PBEsol gives lithium niobium osmium oxide (Li₂NbOsO₆) (R-3) (remark: not the ground state) a density of states within about 0.4 eV of the Fermi energy of 0.431 states/eV per atom, a near-E_F spin polarization of 16.76 % and a maximum local spin moment of 0.579 Bohr magnetons.

vdW-DF-C09 gives the (100) surface plane of scandium tin telluride (Sc₅SnTe₅) (C2/m) (12.2 Å film) an electron work function of 3.71 eV.

PET-OMat-S (machine-learned potential) gives the point defect Pd_Pt (9-fold site) in Hf-Pt-Al compound HfPtAl (P-62c) (1 in 12) a substitution energy E_sub of 0.90 eV.

r2SCAN predicts that the (010) surface plane of indium gallium aluminum antimonide (InGa₄AlSb₆) (Cm) (13.1 Å film) has an E_vac − E_VBM of 4.94 eV.

TM gives the (110) surface of Ta3Mo2Fe (P4/mmm) (8.9 Å film) (remark: doubtful: it includes the strain energy of another functional's geometry) a γ_surf of 3.10 J/m^2.

PBEsol predicts that Hf4NbZn5 (P4/mmm) has an E_form of -0.15 eV per atom.

vdW-DF predicts that the (100) surface plane of W-Rh-Pt-Ni compound WRhPtNi (I-4m2) (9.5 Å film) has a density of states within about 0.2 eV of the Fermi energy of 1.031 states/eV per atom.

LDA gives the neutral point defect v_S (site 3 of 4) in yttrium manganese sulfide (Y₂MnS₄) (Cmc2₁) (28-atom cell) (remark: not the ground state) a total spin moment m_s of the cell of 18 Bohr magnetons and a maximum local spin moment of 4.223 Bohr magnetons.

PBEsol predicts that the point defect I_Te in iridium gold telluride (Ir₂AuTe₄) (Fd-3m) (1 in 32) has a density of states within about 0.4 eV of the Fermi energy of 0.362 states/eV per atom.

HSE06 predicts that a neutral Rh-on-Mo antisite (site 3 of 3) in Mo3Rh5 (Amm2) (32-atom cell, Rh-rich) (remark: doubtful: it includes the strain energy of another functional's geometry) has an E_form of -0.42 eV.

r2SCAN gives the point defect Pt_Cu in Ni-Cu-Ga compound Ni₃Cu₂Ga (P-3m1) (1 in 12) a density of states within about 0.4 eV of the Fermi energy of 0.522 states/eV per atom.

r2SCAN-L predicts that the point defect Cu_Ni in trinickel carbide (P6₃22) (1 in 18) has a density of states within about 0.4 eV of the Fermi energy of 0.639 states/eV per atom.

r2SCAN predicts that the (100) surface plane of Hf-Cu-Zn compound HfCu₄Zn₄ (I4/mmm) (8.4 Å film) has an electron work function of 4.56 eV.

r2SCAN predicts that the neutral point defect v_Au (site 2 of 2) in Pd-Au-In compound PdAu₂In (I-4m2) (32-atom cell) has a density of states within about 0.4 eV of the Fermi energy of 0.332 states/eV per atom.

r2SCAN+rVV10 gives the (11-20) surface plane of Co-Cu-Al compound Co₂Cu₃Al₂ (R3m) (6.5 Å film) a computed bandgap of 0.00 eV.

BEEF-vdW gives a neutral Ba interstitial in Ba4CaAl5Sn (P-6m2) (33-atom cell, from the pure elements) (remark: doubtful: it includes the strain energy of another functional's geometry) an E_form of 2.34 eV.

HSE06 predicts that the neutral point defect Au_Y in Y-Pt-Au-Al compound Y₂Pt₃AuAl₄ (P-4m2) (30-atom cell) has a density of states within about 0.4 eV of the Fermi energy of 0.437 states/eV per atom.

LDA gives 1T-niobium(IV) sulfide a density of states within about 0.4 eV of the Fermi energy of 0.531 states/eV per atom.

PBEsol predicts that TaW4Mo (P21/m) has an E_form of -0.08 eV per atom.

HSEsol predicts that an isolated sheet of ordered Sn₀.₅Ge₀.₅S₀.₇₅Se₁.₂₅ (Pm) (1 layer) (remark: doubtful) has an electron affinity χ of 5.54 eV.

HISS predicts that a (010) slab of iron zirconium silicide (Fe₂Zr₃Si₄) (about 8 Å thick (on the ordered crystal's own axes)) has a magnetic moment of 0.52 Bohr magnetons per atom.

HSE06 gives the Np-Ir-Sn compound NpIrSn (P-62m) a computed bandgap of 0.00 eV.

AM05 gives rhodium gallium germanide (Rh₂Ga₂Ge) (P-3m1) a computed bandgap of 0.00 eV.

HSE06 gives the (110) surface of Sc4ZrRh5 (P4/mmm) (9.1 Å film) an electron work function of 4.02 eV.